Computed values

Within r2SCAN + transition-state theory with a kT/h prefactor, a vacant O site near the interface of amorphous Al2O3 on bixbyite-phase In2O3(001) (4.7 Å into the bixbyite In2O3 from interface 1, total charge 0, reaction: the O vacancy + H2 → 2 H on its cations) (remark: one path at one site in one model; an end point may not be fully relaxed; not checked against measurements) is found to have a log10 of the reverse-reaction rate per second with zero-point vibrational energy correction, 125 °C of -3.1 and a log10 of the reverse-reaction rate per second with zero-point vibrational energy correction, 400 °C of 3.7.

a regular O atom near the interface of amorphous HfO2 on amorphous InGaZnO4 (3.1 Å into the amorphous HfO2 from interface 1, total charge +1, reaction: O-H → H on another O, sought towards the channel's middle) was studied in HSE06 + transition-state theory with a kT/h prefactor (remark: one path at one site in one model; not checked against measurements), where its log10 of the reverse-reaction rate per second with zero-point vibrational energy correction, 125 °C equals 7.2 and its log10 of the reverse-reaction rate per second with zero-point vibrational energy correction, 400 °C equals 9.8.

intact Ga–O bond near the amorphous Al2O3/amorphous InGa3Zn2O8 interface (0.9 Å into the amorphous InGa3Zn2O8 from interface 2, total charge 0, reaction: Ga-O + H2O → Ga-OH + H-O) was studied in r2SCAN+rVV10 + transition-state theory with a kT/h prefactor (remark: one path at one site in one model; not checked against measurements), where its log10 of the reverse-reaction rate per second with zero-point vibrational energy correction, 125 °C equals 3.3 and its log10 of the reverse-reaction rate per second with zero-point vibrational energy correction, 400 °C equals 7.5.

Within HSE06 + transition-state theory with a kT/h prefactor, a C dangling bond (backed by three C, a C on a Si site of the top layer) near the interface of SiO2 on the polar faces of 4H-SiC (model 4) (0.9 Å into the 4H-SiC from interface 1, the Si face, (0001), of 4H-SiC against SiO2, total charge 0, reaction: C-H + H2O → C-OH + H2) (remark: one path at one site in one model; the products have a lower arrangement; not checked against measurements) is found to have a log10 of the reverse-reaction rate per second with zero-point vibrational energy correction, 125 °C of -10.7 and a log10 of the reverse-reaction rate per second with zero-point vibrational energy correction, 400 °C of -0.8.

Within LC-ωPBE + transition-state theory with a kT/h prefactor, a Si DB (Si_3 back-bonded) near SiO2/Si0.75Ge0.25(001), with Si0.75Ge0.25 strained to Si (0.8 Å into the Si0.75Ge0.25 from interface 2, total charge 0, reaction: Si• + HF → Si-F + H) (remark: one path at one site in one model; the released atom ends up bonded, not free; the products have a lower arrangement; not checked against measurements) is found to have a log10 of the reverse-reaction rate per second with zero-point vibrational energy correction, 125 °C of -6.0 and a log10 of the reverse-reaction rate per second with zero-point vibrational energy correction, 400 °C of 2.0.

Within HSE06 + transition-state theory with a kT/h prefactor, a Ga dangling bond (backed by three N) near the interface of Al2O3 on Al0.25Ga0.75N(0001) (0.9 Å into the Al0.25Ga0.75N from interface 1, the Ga face, (0001), of Al0.25Ga0.75N against Al2O3, total charge 0, reaction: Ga• + NH3 → Ga-NH2 + H) (remark: one path at one site in one model; the released atom ends up bonded, not free; not checked against measurements) is found to have a log10 of the reverse-reaction rate per second with zero-point vibrational energy correction, 125 °C of 7.9 and a log10 of the reverse-reaction rate per second with zero-point vibrational energy correction, 400 °C of 10.2.

A Si dangling bond (backed by three Si, a centre of the Pb family) near the interface of SiO2 on Si(001) (model 2) (1.2 Å into the Si from interface 2, total charge 0, reaction: Si-H + H′2 → Si-H′ + HH′) was studied in r2SCAN + transition-state theory with a kT/h prefactor (remark: one path at one site in one model; the same calculation in HSE06 missed its lab check), where its log10 of the reverse-reaction rate per second with zero-point vibrational energy correction, 125 °C equals -17.9 and its log10 of the reverse-reaction rate per second with zero-point vibrational energy correction, 400 °C equals -5.1.

V_O defect in the interface region of a-Al2O3 on a-InGaZnO4 (0.2 Å into the amorphous InGaZnO4 from interface 1, total charge +1, reaction: H in the O vacancy → the vacancy + H on a nearby anion) was studied in HSE06 + transition-state theory with a kT/h prefactor (remark: one path at one site in one model; the products have a lower arrangement; not checked against measurements), where its log10 of the reverse-reaction rate per second with zero-point vibrational energy correction, 125 °C equals -0.5 and its log10 of the reverse-reaction rate per second with zero-point vibrational energy correction, 400 °C equals 5.2.

Within RPBE + transition-state theory with a kT/h prefactor, a Ge dangling bond back-bonded to three Ge atoms near the GeO2/Ge(001) interface (1.5 Å into the Ge from interface 2, total charge 0, reaction: Ge• + HF → Ge-F + H) (remark: one path at one site in one model; the released atom ends up bonded, not free; more than one step, with one saddle converged; not checked against measurements) is found to have a log10 of the reverse-reaction rate per second with zero-point vibrational energy correction, 125 °C of 5.7 and a log10 of the reverse-reaction rate per second with zero-point vibrational energy correction, 400 °C of 8.9.

Within HSE06 + transition-state theory with a kT/h prefactor, an O-vacancy center near the dielectric/semiconductor interface of HfO2/SiO2/s-Si0.75Ge0.25(001) (strained to Si) (0.3 Å into the Si0.75Ge0.25 from interface 1, the upper (001) face of Si0.75Ge0.25 against SiO2, total charge +1, reaction: Si-H-Si → Si-Si + H on a nearby anion) (remark: one path at one site in one model; the products have a lower arrangement; not checked against measurements) is found to have a log10 of the reverse-reaction rate per second with zero-point vibrational energy correction, 125 °C of -3.2 and a log10 of the reverse-reaction rate per second with zero-point vibrational energy correction, 400 °C of 3.6.

Within HISS + transition-state theory with a kT/h prefactor, near-interface V_O, amorphous HfO2 on 1L WS2 (2.1 Å into the amorphous HfO2 from interface 1, total charge +1, reaction: H in the O vacancy → the vacancy + H on a nearby anion) (remark: one path at one site in one model; the products have a lower arrangement; not checked against measurements) is found to have a log10 of the reverse-reaction rate per second with zero-point vibrational energy correction, 125 °C of 10.2 and a log10 of the reverse-reaction rate per second with zero-point vibrational energy correction, 400 °C of 11.5.

Within RPBE + transition-state theory with a kT/h prefactor, Si dangling bond (two Si and one O back bonds) near the interface of HfO2 on Si(001) with a SiO2 interlayer (0.5 Å into the Si from interface 4, the lower (001) face of Si against SiO2, total charge 0, reaction: Si-H + H′2 → Si-H′ + HH′) (remark: one path at one site in one model; the same calculation in HSE06 missed its lab check) is found to have a log10 of the reverse-reaction rate per second with zero-point vibrational energy correction, 125 °C of -15.3 and a log10 of the reverse-reaction rate per second with zero-point vibrational energy correction, 400 °C of -3.6.